{"formula": "Zn3In2Se6", "sg": "R3", "case": "V_In center, site 3a at 0 0 0.5", "xc": "HSE", "remark": "further charges may be stable", "(+2/+1) double donor level above the valence band [eV]": 0.38, "(+2/+1) double donor level below the conduction band [eV]": 1.50, "(+1/-1) transition level above the valence band [eV]": 0.64, "(+1/-1) transition level below the conduction band [eV]": 1.24, "(-1/-2) double acceptor level above the valence band [eV]": 1.35, "(-1/-2) double acceptor level below the conduction band [eV]": 0.53}
{"formula": "BaMgTe2", "sg": "Pnma", "case": "N on Te's site, site 4c at 0.13 0.25 0.75", "xc": "HSE", "remark": "further charges may be stable", "(+1/-1) transition level above the valence band [eV]": 0.42, "(+1/-1) transition level below the conduction band [eV]": 1.53}
{"formula": "monoclinic Ga2O3", "case": "Ge_Ga center, site 4i at 0.09 0 0.29", "xc": "DD-RSH-CAM", "remark": "further charges may be stable", "(+1/0) donor level above the valence band [eV]": 5.70, "donor ionization energy (+1/0) [eV]": 0.03, "experimental value": "Ga2O3 (β, C2/m): defect level below the conduction band 30 meV (for Ge, donor, Ga site, temperature-dependent Hall effect)"}
{"formula": "low quartz (SiO2)", "case": "C_Si–As_Si complex", "xc": "r²SCAN", "remark": "the host may rearrange around As_Si–C_Si(-1)", "(+1/-1) transition level above the valence band [eV]": 3.02}
{"formula": "m-ZrO2", "case": "O_i center", "xc": "DD-RSH-CAM", "(+2/+1) double donor level above the valence band [eV]": 1.64, "(+2/+1) double donor level below the conduction band [eV]": 4.63, "(+1/0) donor level above the valence band [eV]": 1.69, "donor ionization energy (+1/0) [eV]": 4.59, "(0/-2) transition level above the valence band [eV]": 3.23, "(0/-2) transition level below the conduction band [eV]": 3.05}
{"formula": "ZnInPS", "sg": "R3m", "case": "V on Zn's site", "xc": "HSE", "(+1/0) donor level above the valence band [eV]": 0.61, "donor ionization energy (+1/0) [eV]": 1.08}
{"formula": "CuInSiS4", "sg": "I-4", "case": "P on Si's site", "xc": "r2SCAN with HSE06 band edges", "remark": "further charges may be stable", "(+1/-1) transition level above the valence band [eV]": 2.15, "(+1/-1) transition level below the conduction band [eV]": 0.57}
{"formula": "SrCa2O3", "sg": "P-3m1", "case": "V_Ca center", "xc": "r2SCAN with HSE06 band edges", "(-1/-2) double acceptor level above the valence band [eV]": 1.45, "(-1/-2) double acceptor level below the conduction band [eV]": 3.56}
{"formula": "o-HfO2", "sg": "Pca21", "case": "Ar_i center", "xc": "DD-RSH-CAM", "remark": "further charges may be stable", "(0/-2) transition level above the valence band [eV]": 5.77, "(0/-2) transition level below the conduction band [eV]": 1.42}
{"formula": "diamond-cubic Ge", "sg": "Fd-3m", "case": "N on Ge's site next to interstitial O", "xc": "r²SCAN", "(+1/0) donor level above the valence band [eV]": 0.01, "acceptor ionization energy (0/-1) [eV]": 0.19}
{"formula": "2H-GaS", "case": "H_i center", "xc": "HSE", "(+1/-1) transition level above the valence band [eV]": 1.32, "(+1/-1) transition level below the conduction band [eV]": 1.01}
{"formula": "Sr2YAg5S6", "sg": "C2/m", "case": "Zr_Y center", "xc": "r2SCAN with HSE06 band edges", "remark": "further charges may be stable", "(+1/0) donor level above the valence band [eV]": 1.56, "donor ionization energy (+1/0) [eV]": 0.73}